Calculated properties

[PBEsol (partly with r²SCAN force constants) + T-matrix] cubic diamond (carbon), Rh at a substitutional site (RhC), charge state +1 (remark: not checked against measurements; from a small supercell, whose images affect the defect strongly): ν_res for phonon scattering = 6.0 THz
[PBEsol (partly with r²SCAN force constants) + T-matrix] 3C-SiC (space group F-43m), Cl on C's site, charge +1 (remark: not checked against measurements; the defect's scattering is probably a little low; a weak resonance can come from the cell's size; from a small supercell, whose images affect the defect strongly): ν_res for phonon scattering = 5.6 THz
[r²SCAN + T-matrix] wurtzite AlN (space group P63mc), H on N's site, charge +2 (remark: not checked against measurements; the defect's scattering is probably a little low; a weak resonance can come from the cell's size): ν_res for phonon scattering = 4.2 THz
[PBEsol (partly with r²SCAN force constants) + T-matrix] corundum (aluminum(III) oxide), Br-for-O substitution (BrO), charge state +1 (remark: not checked against measurements; the defect's scattering is probably a little low; a weak resonance can come from the cell's size): ν_res for phonon scattering = 3.7 THz